crystal  symmetry  case  functional  remark  theoretical band-gap energy [eV]  expt.
zinc telluride (ZnTe)  Pnma  -  hybrid DFT (HSE06)  doubtful: the cell may not be fully relaxed  2.38  ZnTe (F-43m): band gap = 2.28 eV (298 K)
Bi2In2S5O  P1  -1.5% biaxial strain in the (010) plane  DD-PBE0  -  1.82  -
Mg3Hg2Se3Te2  Cm  -  DFT (r2SCAN)  -  0.80  -
MnPtNi2  C2/m  -  DFT-PBEsol  -  0.00  -
ZnPSe2S  P-1  -  DD-RSH-CAM  -  2.85  -
MnP-type PtGe  Pnma  +3% biaxial strain in the (001) plane  hybrid DFT (HSE06)  -  0.00  unstrained PtGe (B31, Pnma): band gap = 0 eV (a metal, no gap)
Pt4GaAl3  P4/mmm  -  AM05  -  0.00  -
tetragonal lead(II) titanate  P4mm  +2% uniaxial strain along [100], other dimensions held  DFT (r2SCAN)  -  2.17  -
ScZrSi2Sb2  P4mm  -  hybrid DFT (HSE06)  -  0.00  -
Cd2HgZnSe4  Cm  +1.6% biaxial strain in the (001) plane, other dimensions held  B3PW91  -  1.27  -
Zn2Cd2SSe2Te  P1  -  hybrid DFT (HSE06)  -  1.91  -
Al2SnSe  I-42d  -  evGW0@r2SCAN  -  1.68  -
CaGe2Ir2  I4/mmm  -  DFT-PBEsol  -  0.00  -
In3AlP3As  R3m  on the lattice of In3AlP3Sb  HISS  -  1.66  -
PdNiGe  P4/nmm  +0.75% biaxial strain in the (110) plane  HSE12s  -  0.00  -
Mg3HfTi2N6  C2/m  -  DD-RSH-CAM  -  1.82  -
In3AlS6  Cm  at 2 GPa  rVV10  -  0.62  -
dicobalt carbide (Co2C)  Pnnm  -2.25% biaxial strain in the (001) plane  WC  -  0.00  -
BeZnTe2  Pmn21  -2.4% uniaxial strain along [001]  r2SCAN+D3(BJ)-ATM  -  2.16  -
lutetium sesquisulfide (Lu2S3)  R-3  -  hybrid DFT (HSE06)  -  3.27  Lu2S3 (corundum, R-3c): band gap = 3.18 eV
SnGe  R-3m  at 2 GPa  hybrid DFT (HSE06)  -  0.00  -
Cs2KRbCa4Sb4  I4mm  -1.5% uniaxial strain along [100]  hybrid DFT (HSE06)  -  2.13  -
Ga3AlBP5  Imm2  on the lattice of Ga3AlBAs5  TASK  -  1.43  -
InAlGa2P4  Pmm2  -  B1WC  -  2.21  -